Bi1 Br1 S1, ultrathin sheet, -0.75% in-plane biaxial strain / PBE / elastic strain energy 0.797 meV/atom / average in-plane stress (tensile positive) -0.443 N/m
ordered Cs0.25K0.75Cl (Pm-3m), -1.6% biaxial strain parallel to (001) / CHGNet 0.3.0 (machine-learned potential) / elastic strain energy 2.166 meV/atom / average of the two in-plane principal stresses (tension taken as positive) -0.619 GPa
hafnium tin oxide HfSnO4 (Cmmm), -0.8% biaxial strain parallel to (100) / PBE (remark: doubtful) / directionally averaged hole effective mass (harmonic mean) 1.764 m0
Al1 As2 In2 Sb1 (I-4m2) / PBE / shear modulus (VRH average) 25.42 GPa / isotropic Young's modulus in the Voigt–Reuss–Hill (VRH) scheme 64.97 GPa / elastic constant C11 88.49 GPa / elastic constant C12 22.80 GPa / elastic constant C13 36.91 GPa / elastic constant C33 69.27 GPa